Simulation summary

Crystal, Space group, Case, Method, Result
Ru4IrCu3Al6, Amm2, under +3% shear between [001] and [010], r2SCAN, mean distance to the nearest neighbour 2.522 Å; shortest distance from Al to its first shell of neighbours 2.445 Å; longest distance from Al to its first shell of neighbours 3.258 Å
Co3Ni3Cd2C2, P4mm, -, PBEsol, net moment 0.1 μB/atom